First-principles data

orthorhombic (Pca2_1) Hf0.5Zr0.5O2(001) ferroelectric capacitor with Ta-terminated TaC(111) electrodes at zero bias, 8 cation planes thick, ordered alloy, rock-salt TaC strained to fit the film, abrupt single-domain model, polarization counted from cubic fluorite, polarized from bottom to top, with one O moved from the film's outermost layer into the electrode at the bottom interface, one per 79 Å², neutral cell, planes counted from the interface that the polarization points away from
functional: r²SCAN+rVV10
remark: not checked against measurements
out-of-plane polar cation–anion displacement in cation layer 2: 0.29 angstrom
out-of-plane polar cation–anion displacement in cation layer 3: 0.31 angstrom
out-of-plane polar cation–anion displacement in cation layer 4: 0.31 angstrom
out-of-plane polar cation–anion displacement in cation layer 5: 0.31 angstrom
out-of-plane polar cation–anion displacement in cation layer 6: 0.32 angstrom
out-of-plane polar cation–anion displacement in cation layer 7: 0.31 angstrom

short-circuited RuAl(110)/Hf0.5Zr0.5O2(001)/RuAl(110) capacitor with a ferroelectric Pca2_1 film, 8 cation planes thick, ordered alloy, CsCl-type RuAl strained to fit the film, abrupt single-domain model, polarization counted from cubic fluorite, with 1/2 O added and 1/2 H added for each outermost cation at its top interface, polarized toward the top interface, planes counted from the interface that the polarization points away from
functional: r²SCAN+rVV10
remark: not checked against measurements
out-of-plane polar cation–anion displacement in cation layer 2: 0.29 angstrom
out-of-plane polar cation–anion displacement in cation layer 3: 0.30 angstrom
out-of-plane polar cation–anion displacement in cation layer 4: 0.30 angstrom
out-of-plane polar cation–anion displacement in cation layer 5: 0.30 angstrom
out-of-plane polar cation–anion displacement in cation layer 6: 0.30 angstrom
out-of-plane polar cation–anion displacement in cation layer 7: 0.30 angstrom

a shorted capacitor of polar (Pca21) HfO2 (001) between C-ended TiC(111) electrodes, 8 cation planes thick, rock-salt TiC strained to fit the film, single domain, polarization counted from cubic fluorite, planes counted from the interface that the polarization points away from
functional: r²SCAN+rVV10
remark: not checked against measurements; an electrode reconstructed; an interface reacted
out-of-plane polar cation–anion displacement in cation layer 2: 0.32 angstrom
out-of-plane polar cation–anion displacement in cation layer 3: 0.35 angstrom
out-of-plane polar cation–anion displacement in cation layer 4: 0.34 angstrom
out-of-plane polar cation–anion displacement in cation layer 5: 0.35 angstrom
out-of-plane polar cation–anion displacement in cation layer 6: 0.35 angstrom
out-of-plane polar cation–anion displacement in cation layer 7: 0.35 angstrom